Crystal & System & Method & Remark & min. d(Mo–Cu), adsorbate Mo to surface Cu [Å] & min. d(Cl–Cu), adsorbate Cl to surface Cu [Å] & min. d(O–Cu), adsorbate O to surface Cu [Å] & Largest Mo-Cl bond length change upon adsorption [Å] & Largest Mo-O bond length change upon adsorption [Å] \\
\hline
MoO$_{2}$Cl$_{2}$ on the bare copper (100) surface & coverage 0.99 per nm², intact & r2SCAN+rVV10 & at best metastable, as a reacted form is lower in r2SCAN+rVV10 & 2.55 & 2.33 & 1.99 & 0.390 & 0.108 \\